At the HISS level, Ir1 O12 Sc6 [R-3, rhombohedral] shows a mean atomic volume of 11 Å³/atom.
According to DFT-LDA, the (100) surface plane of Ag1 Ca1 Pd1 Si2 [I-4m2, tetragonal] (4.2 Å film) has a workfunction of 3.6 eV.
At the BLYP level, Au4 Cu4 In1 [Cm, monoclinic] shows a calculated E<sub>gap</sub> of 0.0 eV.
According to HSE06+D3(BJ), a 2D sheet of Ag1 O3 Se1 [P-1, triclinic] (1 layer) (remark: doubtful: this k-mesh is coarse for a metal) has an ionization energy of 7.3 eV.
According to DFT-LDA, the (100) surface plane of Cr2 Si2 Yb1 [I4/mmm, tetragonal] (7.4 Å film) (remark: doubtful; 4f moments left out) has a DOS within ~0.2 eV of E<sub>F</sub> of 1.079 states/eV per atom, an electron spin polarization in an energy window around E<sub>F</sub> of 4.90 % and a maximum spin magnetic moment on a single atom of 1.046 μ_B.
At the DFT (PBEsol) level, Au substituting for Pd (next to 10 Pd and 2 Sn) in Pd5Sn [R32] (1 in 20) shows a substitution energy of 0.1 eV.
According to DFT (PBEsol), H substituting for O in ilmenite CdSnO3 [R-3] (1 in 24) has a substitution energy of 3.7 eV.
At the HSE06 hybrid DFT level, Al1 As1 In1 Sb1 [R3m, rhombohedral] shows a calculated widest band gap in the vicinity of the Fermi level of 0.337 eV and a calculated occupied-unoccupied gap of 0.337 eV.